CCSD(T)//ωB97X-D3(BJ) gives the gas-phase ion-pair formation e⁻ + BMe3(PH3) → BMe2(PH3)⁺ + CH3⁻ + e⁻ (remark: not checked against measurements) a 0 K thermochemical threshold energy of 9.06 eV. ωB97M-V//ωB97X-D3(BJ) gives the gas-phase DEA reaction SnClBr + e⁻ → SnCl + Br⁻ (remark: not checked against measurements) a 0 K thermochemical threshold energy of 0.04 eV. r2SCAN-D4//ωB97X-D3(BJ) gives the gas-phase dissociative electron attachment e⁻ + NMe3 → CH2NMe2 + H⁻ (parent molecule: trimethylamine) (remark: not checked against measurements) a 0 K thermochemical threshold energy of 3.02 eV. B2GP-PLYP-D3(BJ)//ωB97X-D3(BJ) gives the gas-phase DEA reaction WH2F2 + e⁻ → WHF2 + H⁻ (remark: not checked against measurements; a ground state's spin is unsure) a 0 K thermochemical threshold energy of 2.42 eV. B2GP-PLYP-D3(BJ)//ωB97X-D3(BJ) gives the gas-phase dissociative electron attachment e⁻ + AuCl(CNMe) → AuCl⁻ + CNMe (CNMe: methyl isocyanide) (remark: not checked against measurements) a 0 K thermochemical threshold energy of 0.84 eV. PBE0-D3(BJ)//ωB97X-D3(BJ) predicts that the gas-phase DEA reaction VO2Cl + e⁻ → VO2 + Cl⁻ (remark: not checked against measurements) has a 0 K thermochemical threshold energy of 0.65 eV. r2SCAN-D4//ωB97X-D3(BJ) predicts that the gas-phase dissociative electron attachment e⁻ + BrF4 → BrF3⁻ + F (remark: not checked against measurements) has a 0 K thermochemical threshold energy of -1.84 eV. ωB97M-V//ωB97X-D3(BJ) gives CuCl⁺ + CuCl⁻ pair formation from an isolated [CuCl]2 molecule under electron impact (remark: not checked against measurements) a 0 K thermochemical threshold energy of 10.94 eV. ωB97M-V//ωB97X-D3(BJ) predicts that the gas-phase dissociative electron attachment e⁻ + SiCl2(SMe2) → SiCl(SMe2) + Cl⁻ (remark: not checked against measurements) has a 0 K thermochemical threshold energy of 0.80 eV. r2SCAN-D4//ωB97X-D3(BJ) predicts that the gas-phase dissociative electron attachment e⁻ + GaMe(dmae) → GaMe + dmae⁻ (dmae: 2-dimethylaminoethoxo) (remark: not checked against measurements) has a 0 K thermochemical threshold energy of 1.24 eV. CCSD(T)//ωB97X-D3(BJ) gives dissociative electron attachment to gas-phase CoS yielding S⁻ and Co (remark: not checked against measurements) a 0 K thermochemical threshold energy of 1.79 eV. ωB97M-V//ωB97X-D3(BJ) predicts that e + GaF2Cl → F + GaFCl+ + 2e (dissociative ionization, gas phase) (remark: not checked against measurements) has a 0 K thermochemical threshold energy of 13.74 eV. B2GP-PLYP-D3(BJ)//ωB97X-D3(BJ) gives e + SnF2I → F + SnFI+ + 2e (dissociative ionization, gas phase) (remark: not checked against measurements) a 0 K thermochemical threshold energy of 12.02 eV. ωB97M-V//ωB97X-D3(BJ) gives the gas-phase dissociative ionization e⁻ + PGMEA → CH3OCH2CH(CH3)OCO + CH3⁺ + 2 e⁻ (parent molecule: 1-methoxy-2-propyl acetate) a 0 K thermochemical threshold energy of 13.78 eV. B2GP-PLYP-D3(BJ)//ωB97X-D3(BJ) gives the gas-phase dissociative ionization e⁻ + AlCl(OiPr) → Al(OiPr)⁺ + Cl + 2 e⁻ (remark: not checked against measurements) a 0 K thermochemical threshold energy of 11.42 eV. PBE0-D3(BJ)//ωB97X-D3(BJ) predicts that the gas-phase dissociative electron attachment e⁻ + LaCl3(NCMe) → LaCl2(NCMe) + Cl⁻ (NCMe: acetonitrile) (remark: not checked against measurements) has a 0 K thermochemical threshold energy of 1.39 eV.